Simulation summary

Lu2Hf2O7 [C2/m, #12] by MACE-MPA-0 (machine-learned potential) => Voigt–Reuss–Hill shear modulus 38.86 GPa, Young's modulus (Voigt–Reuss–Hill average) 105.4 GPa, VRH Poisson's ratio 0.356, v_L (polycrystal) 4.713 km s⁻¹, polycrystalline transverse sound velocity 2.229 km s⁻¹, Θ_D (elastic) 297.6 K
ordered Cd0.2Hg0.4Zn0.4Te [R3m, #160] by Stillinger-Weber (force field) => Voigt–Reuss–Hill shear modulus 18.01 GPa, Young's modulus (Voigt–Reuss–Hill average) 47.95 GPa, elastic tensor component C11 77.23 GPa, elastic tensor component C12 37.18 GPa, elastic tensor component C13 31.82 GPa, elastic tensor component C33 71.02 GPa
K2CuAuO4 [Amm2, #38] by MACE-MPA-0+D3(BJ) (machine-learned potential) => Voigt–Reuss–Hill shear modulus 15.70 GPa, Young's modulus (Voigt–Reuss–Hill average) 40.93 GPa, VRH Poisson's ratio 0.304, v_L (polycrystal) 3.510 km s⁻¹, polycrystalline transverse sound velocity 1.864 km s⁻¹, Θ_D (elastic) 234.5 K
BaAl4 [I4/mmm, #139] by PET-OMAD-S (machine-learned potential) => Voigt–Reuss–Hill shear modulus 25.75 GPa, Young's modulus (Voigt–Reuss–Hill average) 65.93 GPa, elastic tensor component C11 78.37 GPa, elastic tensor component C12 33.26 GPa, elastic tensor component C13 33.45 GPa, elastic tensor component C33 94.47 GPa